{"formula": "YTi3O6", "sg": "R3", "xc": "MACE-MPA-0 (machine-learned potential)", "energy of formation [eV/atom]": -3.13}